Computed values

PBEsol+D3(BJ) gives Al2GaInO6 (Cm) a calculated band gap of 2.59 eV.
DFT (LDA) gives a P dopant on a C site (P_C) (site 2 of 3) in C3HfTa2 (P-3m1) (x_P = 5.56%) a density of electronic states g(E) within roughly 0.4 eV on either side of the Fermi level of 0.285 states/eV per atom.
PBE+D3(BJ) gives a neutral Hf-on-Nb antisite defect (Hf_Nb) in HfNbS4 (P-3m1) (periodic cell with 24 atoms) a density of electronic states g(E) within roughly 0.4 eV on either side of the Fermi level of 0.291 states/eV per atom.
SevenNet-l3i5 (machine-learned potential) predicts that a Zr dopant on a Ti site (Zr_Ti) (site 2 of 3) in Ba2O9SrTi3 (P4mm) (1 of 6 replaced) has a substitutional energy of -0.61 eV.
DFT-PBEsol gives ordered Ga0.6Al0.4P (Cm) a lattice parameter a of 6.676 Å, a lattice parameter b of 3.855 Å and a lattice parameter c of 15.89 Å.
HSE06@PBE gives a (110)-oriented surface of CaCl2 (calcium chloride) (Fm-3m) (9.4 Å thin film) a calculated band gap of 5.89 eV. In experiments on bulk CaCl2 (Pnnm), the band gap is 10.5 eV (single crystal, XPS and quantum yield).
DFT-PBEsol predicts that the (0001) surface of ilmenite-type ZnTiO3 (R-3) (18.4 Å film) has a calculated direct gap E_g,dir of 3.147 eV. In the lab, bulk ZnTiO3 (R-3) shows a band gap of 3.1 eV.
MACE-MPA-0 (machine-learned potential) predicts that Mn6ZnGaN2 (Fm-3m) has a ΔH_f of -0.34 eV/atom.
DFT-PBE gives the (001) surface of γ-TiCu (P4/nmm) (5.8 Å film) (remark: doubtful: it includes the strain energy of another functional's geometry) a specific surface energy of 2.65 J m⁻².
DFT (r2SCAN) predicts that a (111)-oriented cubic strontium fluoride surface (Fm-3m) (10.2 Å thin film) has a valence band maximum below the vacuum level of 8.09 eV. As measured, SrF2 (Fm-3m) has an ionisation energy of 10.96 eV (printed as work function, Fermi energy plus half the gap).
DFT-PBE predicts that a (100)-oriented Al2N3Y surface (P21/m) (11.1 Å thin film) has a valence band maximum below the vacuum level of 2.87 eV.
WC predicts that B2 MnNi (Pm-3m) has a magnetic moment of 2.16 μB per atom.
DFT-PBE predicts that a (11-20)-oriented MgPb surface (R-3m) (8.9 Å thin film) has a calculated band gap of 0.00 eV.
AM05 gives AlAsGaIn2P3 (Cm) (remark: doubtful: it includes the strain energy of another functional's geometry) a ΔH_f of -0.31 eV/atom.
DFT (r2SCAN) gives Be (beryllium) (P63/mmc) a density of electronic states g(E) within roughly 0.4 eV on either side of the Fermi level of 0.054 states/eV per atom.
DFT-PBE gives MgO6SiSnZn (R3) an elastic constant C33 of 152.9 GPa, an elastic constant C44 of 34.39 GPa, a highest phonon frequency at q = 0 for the cell used in the calculation of 672.3 cm^-1, an alloy formation enthalpy from the R3 parent compounds MgZnSn2O6 and MgZnSi2O6 of 31.01 meV atom⁻¹, a Poisson's ratio ν_H in the Hill approximation of 0.253 and an isotropic aggregate V_P of 5.934 km/s.
LDA+SOC predicts that a two-dimensional crystal of 1T-hafnium diselenide (1 monolayer) has a valence band maximum below the vacuum level of 5.55 eV.
PET-MAD-S 1.6 (machine-learned potential) gives L10 PdZn (P4/mmm) a ΔH_f of -0.60 eV/atom.
DFT-PBEsol gives a (100)-oriented Co6Ir surface (C2/m) (12.4 Å thin film) a density of electronic states g(E) within roughly 0.2 eV on either side of the Fermi level of 1.205 states/eV per atom, a spin polarization near the Fermi level of -55.93 % and a largest atomic spin magnetic moment of 1.752 Bohr magnetons.
DFT-PBEsol predicts that a (010)-oriented Co2CrO6Pd3 surface (C2/m) (12.8 Å thin film) has a workfunction of 4.61 eV.
DFT-PBE gives a (010)-oriented AlN4PSc2Y2 surface (Imm2) (4.5 Å thin film) a workfunction of 2.68 eV.
DFT-PBE predicts that a film, in (100) orientation, of SiO2 (silica) (about 8 Å thick, with selenium in place of the outermost oxygen) has a mean nearest-neighbour distance of 1.769 Å, a thickness between the outermost atoms of 5.681 Å and a substituent–host nearest-neighbor distance in the film of 2.205 Å.
HSE06@PBE predicts that a two-dimensional crystal of BiSbSeTe2 (R3m) (1 monolayer) (remark: doubtful) has an E_vac − E_CBM of 4.22 eV.
r²SCAN+rVV10 gives a (100)-oriented Al5Ni2 surface (C2/m) (8.9 Å thin film) a workfunction of 4.11 eV.
PBE+D3 gives CdGa3InMgO8 (R3m) a ΔH_f of -1.90 eV/atom.
DFT (r2SCAN) gives a neutral vacancy on the S sublattice (V_S) (next to 1 Ta and 2 W) in a sheet of MoS6TaW (periodic cell with 27 atoms) a workfunction of 5.87 eV.
DFT-PBEsol gives a (110)-oriented CCr2NNb2 surface (P4mm) (4.3 Å thin film) a workfunction of 4.05 eV.
DFT-PBEsol gives a neutral Si-on-Cr antisite in CrSi (P213) (32-atom cell) a density of electronic states g(E) within roughly 0.4 eV on either side of the Fermi level of 0.919 states/eV per atom.
PET-OMat-S (machine-learned potential) gives the (10-10) surface of w-BN (P63mc) (8.8 Å film) a specific surface energy of 2.03 J m⁻².
PBE+D3(BJ) predicts that a Bi dopant on a Mo site (Bi_Mo) in MoNbSe4 (P-6m2) (1 of 4 replaced) (remark: doubtful) has a density of electronic states g(E) within roughly 0.4 eV on either side of the Fermi level of 0.599 states/eV per atom.
PET-OMat-S (machine-learned potential) predicts that a neutral vacancy on the Ga sublattice (V_Ga) (site 3 of 4) in AlGa4InN6 (Cm) (36-site supercell, all Δμ = 0 relative to the elemental phases) has a formation energy of 7.06 eV.
DFT-PBE predicts that a (100)-oriented surface of NaBiS2 (sodium bismuth sulfide) (Fdd2) (4.1 Å thin film) has a mean nearest-neighbour distance of 2.584 Å, a vertical distance between the film's topmost and bottommost nuclei of 1.736 Å and a minimum atomic pair distance r_min of 2.536 Å.